Simulation summary

Ca₂SnS₃ in P2₁/c / HSE06 / calculated smallest direct gap: 1.79 eV / calculated energy gap including spin-orbit interaction: 1.68 eV / density ρ: 3.40 g cm⁻³ / energy relative to the most stable decomposition products: 36 meV atom⁻¹
GaNbF₆ in R3̄ / r²SCAN+rVV10 / magnetic moment per atom: 0.00 μ_B/atom
NaHf₂N₃ in I4/mmm / HSE06 / atomic volume: 14.9 Å^3/atom
LiAlGeO₄ in P6₄22 / r²SCAN+rVV10 / density ρ: 2.94 g cm⁻³ / energy relative to the most stable decomposition products: 77 meV atom⁻¹ / cohesive energy Ec: 5.45 eV/atom